DFT results

compound; symmetry; case; theory; remark; result
hexagonal Ti2GeN; P63/mmc, hexagonal; tungsten dopant on a titanium site (WTi), 1 in every 16 substituted; r²SCAN+SOC; -; electronic DOS in a window of about ±0.4 eV centered on the Fermi energy 0.528 states/eV per atom
Ru6Cu2IrCo6; Cm; -; r2SCAN; not the ground state; "electronic DOS in a window of about ±0.4 eV centered on the Fermi energy 1.093 states/eV per atom; DOS spin polarization near EF -12.62 %; largest atomic spin magnetic moment 1.919 μB"
GeSiO4; Pmmm; Cl substituting for O (next to 3 Ge), 1 in 32; PBEsol; -; ΔE_sub 7.41 eV
monoclinic Sc4InBiO; P21/m, monoclinic; antimony dopant on a scandium site (SbSc) (site 1 of 3), 1 in every 16 substituted; HSE06; doubtful: it includes the strain energy of another functional's geometry; ΔE_sub 1.35 eV
tetragonal Co4PdAl5; P4/mmm, tetragonal; (110) slab, 6.0 Å thick; PBEsol; -; "average nearest-neighbor distance ⟨dNN⟩ 2.446 Å; film thickness measured between the outermost atomic centers 4.168 Å; smallest interatomic separation 2.393 Å"
Mn3Fe2Co2; R3m; (11-20) surface, 3.6 Å film; HSE06; -; calculated band gap Eg 0.00 eV
cubic CaPtSi; P213, cubic; (001) slab, 12.6 Å thick; HSEsol; -; calculated band gap Eg 0.00 eV
In5N2As3; Cm; C substituting for N, 1 in 6; r2SCAN; -; "a-axis length 6.834 Å; cell parameter along the b axis 20.48 Å; c-axis lattice parameter 3.902 Å; average bond length at the dopant site (4 nearest neighbors) 2.219 Å; relative change in mean atomic volume 0.119 %"
Co2PtCu5; Cmmm; Zn substituting for Co (next to 2 Co and 10 Cu), 1 in 8; PET-OMat-S (machine-learned potential); -; ΔE_sub -0.97 eV
tetragonal Y2Pd3ZnSi4; P-4m2, tetragonal; iron dopant on a palladium site (FePd) (5-fold site), 1 in every 12 substituted; r2SCAN; -; ΔE_sub 0.97 eV
rhombohedral chromium aluminium carbide; R-3m, rhombohedral; (11-20) slab, 5.6 Å thick; PBEsol; -; work function Φ 4.11 eV
Ba5Ga2Al3Sn; P-6m2; Cd substituting for Ga, 25% Cd; r²SCAN+SOC; -; electronic DOS in a window of about ±0.4 eV centered on the Fermi energy 0.369 states/eV per atom
tetragonal V2Fe5; I4/mmm, tetragonal; -; PBEsol; -; "a-axis length 2.851 Å; c-axis lattice parameter 19.52 Å; mass density 7.977 g/cm3; average nearest-neighbor distance ⟨dNN⟩ 2.423 Å; mean separation ⟨d⟩ between vanadium and its 8 closest neighbors 2.484 Å"
tetragonal GdScGe; I4/mmm, tetragonal; (100) slab, 4.2 Å thick; r2SCAN; -; largest atomic spin magnetic moment 7.004 μB
rhombohedral Co3Cu3S8; R-3m, rhombohedral; -; PBEsol+DMFT; -; "largest persistent d-electron local moment in the paramagnet 0.065 μB; largest instantaneous d-shell magnetic moment 1.307 μB"
triclinic Y3Rh4In7; P-1, triclinic; neutral yttrium-on-rhodium antisite (YRh) (9-fold site), vs. pure elements, 28 atoms/cell; optB88-vdW; doubtful: it includes the strain energy of another functional's geometry; formation energy E_f 1.76 eV